formula  space group  system  theory  remark  result
pristine (001) facet of C54-type TiSi2  -  C atom (bonded to H, 2 C and Pt, and to Ti of the surface) of intact adsorbed Pt(MeCp)Me3, adsorption density 0.64 nm⁻²  r2SCAN on r2SCAN+rVV10 geometries  the thin slab distorts; the surface is metastable, as it has a lower form; partly dissociated, with a bond stretched by over 18%; at best metastable, as a reacted form is lower  C Bader charge (ground state) -0.18 e; final-state Bader charge of C, including the core-hole charge -1.17 e; ΔN_Bader of the adsorbate (core-hole state minus ground state, overestimates charge transfer) 0.81
α-cristobalite SiO2(101) with 4.9 Q³ silanols/nm²  -  C atom (in C7H12HfNO; bonded to 3 H and N; one of 2 alike) of the adsorbed product of the step O-Hf(C5H5)(NMe2)2* + H2O → O-Hf(C5H5)(NMe2)(OH)* + HNMe2 (earlier: HfCp(NMe2)3 binds at O-H and loses NMe2 as HNMe2), adsorption density 0.61 nm⁻²  r2SCAN on r2SCAN+rVV10 geometries  the product may have lower forms  C Bader charge (ground state) 0.35 e; final-state Bader charge of C, including the core-hole charge -0.76 e; ΔN_Bader of the adsorbate (core-hole state minus ground state, overestimates charge transfer) 0.08; max–min spread in initial-state C 1s chemical shifts among like atoms 0.14 eV
pristine (0001) facet of α-phase Al2O3  -  C atom (bonded to O and 2 C, and to O of the surface) of intact adsorbed hexafluoroacetylacetone (enol), adsorption density 0.73 nm⁻²  r2SCAN on r2SCAN+rVV10 geometries  at best metastable, as a reacted form is lower; a bond of the surface opens  C Bader charge (ground state) 1.12 e; final-state Bader charge of C, including the core-hole charge -0.01 e; ΔN_Bader of the adsorbate (core-hole state minus ground state, overestimates charge transfer) 0.56
TiSi  Pnma  C trapped at a vacancy of Si, C next to 7 Ti and 2 Si  DFT (r2SCAN)  -  C Bader charge -1.75 e; C Bader volume 14.2 Å^3
bare Ru(0001)  -  C atom (in C2H6Si; bonded to 3 H and Si) of the adsorbed product of the step SiMe3* → SiMe2* + Me* (earlier: SiMe3(NMe2) dissociates at its bond to NMe2), coverage 0.99 per nm²  r2SCAN on r2SCAN+rVV10 geometries  the product may have lower forms  C Bader charge (ground state) -0.67 e; final-state Bader charge of C, including the core-hole charge -1.36 e; ΔN_Bader of the adsorbate (core-hole state minus ground state, overestimates charge transfer) 0.87
(111) surface of iridium with 25% of its fcc hollows occupied by oxygen in a 2×2 superstructure  -  C atom (in CF; bonded to F, and to O and Ir of the surface) of reacted CF2 (split into CF (on Ir and O) and F (on Ir)), adsorption density 0.98 nm⁻²  r2SCAN on r2SCAN+rVV10 geometries  other products may be lower  C Bader charge (ground state) 1.45 e; final-state Bader charge of C, including the core-hole charge 0.55 e; ΔN_Bader of the adsorbate (core-hole state minus ground state, overestimates charge transfer) 1.59
Mo(110) slab with a p(2×1) array of O adatoms in threefold-coordinated hollows (½ monolayer)  -  C atom (in C4H10Ga; bonded to 3 H and C; one of 2 alike) of reacted GaEt3 (split into C4H10Ga (on O) and C2H5 (on Mo)), adsorption density 0.89 nm⁻²  r2SCAN on r2SCAN+rVV10 geometries  other products may be lower; the hole is probably overscreened in this small cell  final-state Bader charge of C, including the core-hole charge -1.10 e; ΔN_Bader of the adsorbate (core-hole state minus ground state, overestimates charge transfer) 0.34
gaseous (3-dimethylaminopropyl)dimethylindium (InMe2(dmp))  -  C atom (bonded to 2 H, N and C), free molecule  r2SCAN on r2SCAN+rVV10 geometries  -  C Bader charge (ground state) 0.32 e; final-state Bader charge of C, including the core-hole charge -0.76 e
clean Si(100)-p(2×2) with buckled dimers  -  C atom (bonded to 2 H, C and Ga; C-C 1.53 Å, C-Ga 2.00 Å; one of 2 alike) of intact adsorbed GaEt3, adsorption density 0.85 nm⁻²  r2SCAN on r2SCAN+rVV10 geometries  at best metastable, as a reacted form is lower  C Bader charge (ground state) -0.30 e; final-state Bader charge of C, including the core-hole charge -1.13 e; ΔN_Bader of the adsorbate (core-hole state minus ground state, overestimates charge transfer) 0.25; max–min spread in initial-state C 1s chemical shifts among like atoms 0.23 eV
CoSi (cobalt monosilicide)  P213, No. 198  C at an interstitial site, lowest-energy site, C coordinated by 2 Si and 3 Co  DFT (r2SCAN)  -  C Bader charge -1.93 e; C Bader volume 9.9 Å^3
bare m-HfO2(-111) surface  -  C atom (in C3H9Si; bonded to 3 H and Si; one of 3 alike) of the adsorbed product of the step SiMe3(NMe2) → SiMe3* + NMe2*, adsorption density 0.76 nm⁻²  r2SCAN on r2SCAN+rVV10 geometries  the product may have lower forms  C Bader charge (ground state) -0.75 e; final-state Bader charge of C, including the core-hole charge -1.43 e; ΔN_Bader of the adsorbate (core-hole state minus ground state, overestimates charge transfer) 0.12; max–min spread in initial-state C 1s chemical shifts among like atoms 0.09 eV
gaseous (3-aminopropyl)triethoxysilane (APTES)  -  C atom (bonded to 2 H, C and Si), isolated molecule  r2SCAN on r2SCAN+rVV10 geometries  -  C Bader charge (ground state) -0.68 e; final-state Bader charge of C, including the core-hole charge -1.40 e
clean RuAl(110)  -  C atom (bonded to 3 H and Si; one of 4 alike) of intact adsorbed SiMe4, adsorption density 1.00 nm⁻²  r2SCAN on r2SCAN+rVV10 geometries  -  C Bader charge (ground state) -0.77 e; max–min spread in initial-state C 1s chemical shifts among like atoms 0.44 eV
bare Rh(111) surface  -  C atom (bonded to H and 2 C, and to Rh of the surface; C-C 1.44 to 1.46 Å, C-surface Rh 2.20 Å) of intact adsorbed Ru(EtCp)2, adsorption density 1.01 nm⁻²  r2SCAN on r2SCAN+rVV10 geometries  partly dissociated, with a bond stretched by over 18%  C Bader charge (ground state) -0.08 e; final-state Bader charge of C, including the core-hole charge -1.16 e; ΔN_Bader of the adsorbate (core-hole state minus ground state, overestimates charge transfer) 0.92
bare, unpassivated amorphous InGaZnO4  -  C atom (bonded to O and Co, and to O of the surface) of intact adsorbed CoCp(CO)2, adsorption density 0.86 nm⁻²  r2SCAN on r2SCAN+rVV10 geometries  one small patch, and a learned potential made the glass; a bond of the surface opens; less sure, as electrons probably drifted into a level that the hole pulls down  final-state Bader charge of C, including the core-hole charge 0.40 e; ΔN_Bader of the adsorbate (core-hole state minus ground state, overestimates charge transfer) 0.84